First-principles data

formula & symmetry & system & functional & remark & result & measured \\
\hline
Ga2CS & P3m1 & - & PBEsol & - & E_form -0.03 eV atom⁻¹ & - \\
TaW2Nb & F-43m & - & PBE+SOC & - & E_form -0.05 eV atom⁻¹ & - \\
antifluorite Rb2Se & Fm-3m & +2.4% biaxial strain in the (110) plane & r²SCAN+D3(BJ)-ATM & without LO-TO splitting & highest optical phonon frequency at Γ 103 cm-1 & - \\
SrLa2Cr2O7 & I4/mmm & - & PBE+U & - & net magnetization 0.00 μB per atom & - \\
Sb2Te3 & - & two-dimensional (2D) nanosheet, +2% biaxial strain in its plane & r2SCAN & - & lowest ω_opt(Γ) (< 0 if imaginary) 44.06 cm-1 & - \\
Re2CuGa & P4/mmm & on the lattice of Re2AgGa & r2SCAN & - & computed electronic band gap 0.00 eV & - \\
GeSi5C6 & P3m1 & on the lattice of SnSi5C6 & PBE & - & orientationally averaged effective hole mass (harmonic average) 0.519 mₑ & - \\
Zr2TaN3 & P-3m1 & - & PBE & - & mass density 9.644 g cm⁻³; mean nearest-neighbor separation 2.250 Å; cell parameter a 3.206 Å; c 7.844 Å; average distance from the Ta site to its 6 nearest neighbors 2.216 Å & - \\
TaNb4CrN6 & P3m1 & - & r2SCAN & - & volume per atom 10.4 Å3/atom & - \\
BiVTe4 & P2/m & -1.2% biaxial strain in the (001) plane & PET-OMat-S (machine-learned potential) & doubtful: it relaxed to a cell whose proportions differ from the given one's by over 8% & energy difference ΔE with respect to the unstrained lattice 1.217 meV per atom; half-trace of the in-plane stress tensor (compression negative) -0.518 GPa & - \\
H12CrAs4Cl2I & C2/m & - & PBE0 & - & maximum local spin moment 2.991 μB & - \\
ordered Hf0.5Zr0.5Cl4 & P2 & - & HSE06 & - & computed electronic band gap 4.90 eV & - \\
VO2(R) & - & +0.8% biaxial strain in the (001) plane & PBEsol & - & DOS within ~0.2 eV of E_F 0.522 states/eV per atom; maximum local spin moment 1.005 μB; energy difference ΔE with respect to the unstrained lattice 1.554 meV per atom; half-trace of the in-plane stress tensor (compression negative) 3.506 GPa & - \\
Ti3W9Al4 & C2 & +1.6% biaxial strain in the (001) plane, other dimensions held & PBE & - & mean nearest-neighbor separation 2.585 Å; minimum first-shell coordination distance d_min of Ti 2.465 Å; distance from Ti to its farthest first-shell neighbor 3.208 Å & - \\
TiTaSi4 & P21/m & -1% biaxial strain in the (001) plane & LDA & - & computed electronic band gap 0.00 eV & - \\
KAlSTe & Pmm2 & - & PET-OMAD-S (machine-learned potential) & without LO-TO splitting & highest optical phonon frequency at Γ 407 cm-1 & - \\
Mn2FeNi3 & Pmmm & -3% uniaxial strain along [100], other dimensions held & vdW-DF-cx & - & net magnetization 0.94 μB per atom & - \\
Ba3Mn2O5 & Immm & - & r2SCAN & - & maximum local spin moment 3.800 μB & - \\
Bi3Te2Se & P3m1 & -2.4% biaxial strain in the (0001) plane, other dimensions held & PET-MAD-S 1.6+D3(BJ) (machine-learned potential) & - & energy difference ΔE with respect to the unstrained lattice 10.69 meV per atom; half-trace of the in-plane stress tensor (compression negative) -2.265 GPa & - \\
In2AlN3 & P-3m1 & - & PET-OMat-S (machine-learned potential) & - & volume per atom 11.5 Å3/atom & - \\
ordered AlIn0.5Ga0.5O3 & P-6m2 & - & PBE & - & volume per atom 11.2 Å3/atom & - \\
In3Ga3S2Se4 & Cm & -2% uniaxial strain along [100] & r²SCAN+D3(BJ) & - & orientationally averaged effective hole mass (harmonic average) 0.299 mₑ; energy difference ΔE with respect to the unstrained lattice 1.047 meV per atom; stress along the uniaxial loading direction (positive for tension) -0.573 GPa & - \\
In3NPAs & P3m1 & -0.75% uniaxial strain along [0001] & PBEsol & - & computed electronic band gap 0.00 eV & - \\
thortveitite-type In2Si2O7 & - & on the lattice of Y2Si2O7 & SCAN & - & average electron effective mass 0.34 mₑ & - \\
ordered Sn0.5Ge0.5 & P63mc & - & B3PW91 & - & computed smallest valence-to-conduction band gap at the same k-point 0.417 eV & - \\
InGaNAs & R3m & +3.38% shear strain between [0001] and [1-100] & PBEsol & - & mean nearest-neighbor separation 2.237 Å; minimum first-shell coordination distance d_min of Ga 2.131 Å; distance from Ga to its farthest first-shell neighbor 2.135 Å & - \\
ZnHgSSe & R3m & -0.5% biaxial strain in the (0001) plane & PET-OMAD-S+D3(BJ) (machine-learned potential) & - & energy difference ΔE with respect to the unstrained lattice 0.369 meV per atom; half-trace of the in-plane stress tensor (compression negative) -0.523 GPa & - \\
Ag & - & - & PBE & - & C44 41.64 GPa & C44 46.12 GPa (fcc, single crystal, 300 K) \\
FeB-type TiSi & Pnma & - & r2SCAN & - & volume per atom 14.8 Å3/atom & - \\
TaAl & P4/mmm & +2% uniaxial strain along [001] & PET-OMat-S (machine-learned potential) & - & volume per atom 16.9 Å3/atom & - \\
GaAl2B2N5 & R3m & - & r2SCAN & - & volume per atom 8.8 Å3/atom & - \\
WNbCN & P4/mmm & - & PET-MAD-S 1.6 (machine-learned potential) & - & volume per atom 10.7 Å3/atom & - \\